Compound & Case & Method & Remark & Result \\
\hline
a-InGaZnO (In:Ga:Zn = 1:1:2) & O atom (bonded to 1 In, 1 Ga and 1 Zn; 3.04 Å from the defect) at interstitial H (charge -1; as a hydroxyl; nearest metals Ga at 2.3 Å, Ga at 2.4 Å, In at 2.8 Å, In at 2.8 Å and Zn at 2.9 Å) & r2SCAN & not checked against measurements; a learned potential made the glass; it may ionize in a larger cell; metals trap two of the electrons, and in HSE06 such forms are almost never as stable as charge +1; includes a lasting rearrangement of the glass; without the cell's charged background, about 0.2 eV higher per unit of positive charge; with the core hole its sign may differ & initial-state O 1s binding-energy shift (relative to its element's mean in the defect-free film) -0.22 eV; initial-state O 1s binding-energy shift (relative to the same atom without the defect) -0.15 eV \\
aqueous complex formation ([Hf(HPO4)(H2O)6]^2+ + H3PO4 = [Hf(H2PO4)2(H2O)6]^2+) & ligand, in any protonation state: phosphate & r²SCAN-D4/SMD//B3LYP-D4 with 12 explicit outer waters & not checked against measurements, and ωB97M-V/SMD's mean absolute error on binding constants is 2.5 log units & log10 of the equilibrium constant at 25 °C -1.1 \\
a-InGaZnO (In:Ga:Zn = 1:3:2) & O atom (bonded to 1 In, 1 Ga and 1 Zn at 1.84 to 2.12 Å), defect-free, melt-quenched sample 8 & r²SCAN with semicore states & such values missed their lab check; a learned potential made the glass & quadrupole coupling C_Q of ¹⁷O 3.79 MHz \\
N at the O site near the GaN(0001) interface with Al2O3 on top & depth 0.8 Å in the amorphous Al2O3 from interface 1 (Ga-polar (0001) GaN/a-Al2O3), site with 2 Al and 1 Ga neighbours & HSE06 & one site in one model; this method missed its lab check & transition level above valence band of amorphous Al2O3 (0/-1) 1.81 eV; transition level below conduction band of amorphous Al2O3 (0/-1) 3.63 eV \\
18.6 H/nm² adsorbed on the initially bare 4H-SiC (11-20) surface & periodic surface cell, 1.07 nm² in area & r²SCAN+rVV10 & a rebuilt layer, which a real surface needn't reach & number of broken back bonds in the cell 3 \\
H-elimination step cyclo[CH2CH2CH2CH2CHCH]* → cyclo[CH2CH2CH2CHCHCH]* + H* on an Pt(111) slab & - & harmonic transition-state theory on RPBE//rev-vdW-DF2 & - & log10 of the forward rate constant in s⁻¹ (200 °C) 4.0; log10 of the forward rate constant in s⁻¹ (300 °C) 5.5; log10 of the forward rate constant in s⁻¹ (400 °C) 6.5; log10 of the backward rate constant in s⁻¹ (300 °C, per site at unit coverages) 5.4; log10 of the reaction probability per collision from the gas (300 °C) -10.2 \\
gaseous TaOF3 & name: trifluorooxotantalum & binary-encounter-Bethe (BEB) theory on G0W0 levels//ωB97X-D3(BJ) & not checked against measurements & total electron-impact ionization cross section at 15 eV 0.262 Å²; total electron-impact ionization cross section at 20 eV 1.59 Å²; total electron-impact ionization cross section at 30 eV 4.24 Å²; total electron-impact ionization cross section at 50 eV 7.00 Å²; total electron-impact ionization cross section at 70 eV 8.20 Å²; total electron-impact ionization cross section at 100 eV 8.73 Å² \\
amorphous Ga2O3 & O atom (bonded to 3 Ga; 3.39 Å from the defect) at interstitial H (charge -1; as a hydroxyl; nearest metals Ga at 2.4 Å, Ga at 2.5 Å, Ga at 2.8 Å, Ga at 3.0 Å and Ga at 3.0 Å) & r2SCAN & such values missed their lab check; a learned potential made the glass; metals trap two of the electrons; includes a lasting rearrangement of the glass & quadrupole coupling C_Q of ¹⁷O 4.87 MHz; field-gradient asymmetry η 0.57 \\
β-silicon nitride & Ge_Si-Hf_Si, charge -2, atom: Ge with 3 N at 1.93 to 2.06 Å, part of the defect & r2SCAN & - & Bader charge of Ge (ground state) 1.10 e \\
heavily magnesium-doped InAlP2 (P-4m2) with 12.5% aluminum-site substitution (1.4×10²¹ cm⁻³) & ordered alloy, periodically repeated neutral dopants, lattice constants fixed at the undoped r2SCAN values, no SOC & r2SCAN & the same calculation in HSE06 missed its lab check & optical effective mass (undoped host with as many holes in rigid bands) 0.694 m_e; unscreened plasma energy (undoped host with as many holes in rigid bands) 1.64 eV \\
In-Ga-O in the amorphous phase (In:Ga at. ratio 1:5) & In atom (neighbours O at 2.04, 2.09, 2.11, 2.13 and 2.24 Å; nearest metal Ga at 2.90 Å; 3.34 Å from the defect) at an O vacancy with one H 3.9 Å away (charge 0; as H on metal; the missing O was bonded to 1 In and 2 Ga; the metals nearest to the vacant site are Ga at 1.8 Å, In at 1.8 Å, Ga at 2.3 Å, In at 3.3 Å and Ga at 3.5 Å) & LAK on r²SCAN geometries & not checked against measurements; a learned potential made the glass; the isotropic part lacks core polarization; this form is never the stable one in HSE06 & isotropic ¹¹⁵In hyperfine coupling -42.1 MHz; principal ¹¹⁵In hyperfine value (smallest in size) -41.2 MHz; principal ¹¹⁵In hyperfine value (middle in size) -41.7 MHz; principal ¹¹⁵In hyperfine value (largest in size) -43.5 MHz \\
silicon (100) surface in the 2×1 reconstruction with one chlorine atom bonded to each dimer atom & C atom (in C13H17HfO; bonded to 3 H and O) of reacted Hf(MeCp)2Me(OMe) (split into C13H17ClHfO (with Cl from the slab, with no bond to the surface) and CH3 (on Si)), adsorbed at a surface density of 0.42 × 10¹⁴ per cm² & HSE06 ΔSCF on r²SCAN+rVV10 geometries & its lab check passed, but had no case like this; other products may be lower & core-level C 1s binding energy (from the vacuum level of the adsorbate-free surface, calibrated to one measured line) 291.24 eV \\